First-principles data

r2SCAN predicts that a scandium–sulfur defect pair (Sc_{Ga}–S_{N}) in wurtzite gallium nitride (space group P63mc) has a lowest energy found at a separation of 3.23 Å relative to the nearest-neighbor pair (charge state +1) of -0.18 eV, a lowest energy found at a separation of 3.73 Å relative to the nearest-neighbor pair (charge state +1) of -0.02 eV, a lowest energy found at a separation of 3.74 Å relative to the nearest-neighbor pair (charge state +1) of 0.00 eV and a lowest energy found at a separation of 4.54 Å relative to the nearest-neighbor pair (charge state +1) of 0.07 eV.
r2SCAN predicts that Si on Ga's site next to Te on As's site in zinc-blende GaAs (space group F-43m) has a lowest energy found at a separation of 4.7 Å relative to the nearest-neighbor pair (charge state +2) of -0.24 eV.